Calculated properties

1. diamond-cubic Ge (Fd-3m), N on Ge's site, at the measured lattice, charge -1, atom: Ge with 3 Ge at 2.46 to 2.47 Å and 1 N at 3.05 Å, 3.1 Å from the defect: r2SCAN meta-GGA Bader charge of Ge (ground state) 0.01 e, change in the Bader charge of Ge (from the perfect crystal) 0.01 e